formula & case & theory & lattice constant a [Å] & crystal density [g cm⁻³] & mean nearest-neighbour distance [Å] & shortest O–X distance (X in the first shell) [Å] & maximum first-shell O–neighbour separation r$_{max}$ [Å] & mean ε$_{trans}$ [%] \\
\hline
cubic double perovskite TaBiBa$_2$O$_6$ & +3% uniaxial strain along [111] & GGA-PBEsol & 8.592 & 7.974 & 2.209 & 1.984 & 1.984 & -1.153 \\